Calculated properties

## SiO$_{2}$(101) (α-cristobalite, 4.9 single silanols/nm²), band of the N-H stretch of NH bonded to C and Hf (one mode per cell) at the reacting site after the step O-HfCl3* + MeNH2 → O-HfCl2(NHMe)* + HCl (earlier: HfCl4 binds at O-H and loses Cl as HCl), simulation cell of 1.6 nm²
GGA-PBEsol results
remark: another conformer than in r2SCAN+rVV10; the product may have lower forms
average length of the stretching bonds: 1.029 Å